optB88-vdW//rev-vdW-DF2 predicts that the cleavage of HI* to H* + I* on Ru(0001) with a preadsorbed O adlayer of areal density 11.8 nm⁻² (lateral cell area: 1.02 nm²) (remark: the same calculation in rev-vdW-DF2 missed its lab check on clean surfaces' barriers; any barrier to entering the layer is left out; the saddle is mainly another motion than the bond's breaking) has a TS energy vs. gas-phase reactant of -0.34 eV.
optB88-vdW//rev-vdW-DF2 gives N₂H₄* → NH₂NH* + H* on Mo(110) precovered with 4.5 N(CH₃)₂/nm² (lateral cell area: 1.12 nm²) (remark: the same calculation in rev-vdW-DF2 missed its lab check on clean surfaces' barriers; the layer rearranges into a higher form than its reference, and a lower one may exist; any barrier to entering the layer is left out) a TS energy vs. gas-phase reactant of -0.23 eV.
rev-vdW-DF2 predicts that the reaction Rh(CH2CHCHCH2)(Cp)* → Rh(CH2CHCCH2)(Cp)* + H* on Rh(111) precovered with 5.7 NH per nm² (lateral cell area: 1.57 nm²) (remark: this method missed its lab check on clean surfaces' barriers) has a TS energy vs. gas-phase reactant of 0.21 eV and a ΔEa,app (covered − clean), with gas-phase reference states of 2.40 eV.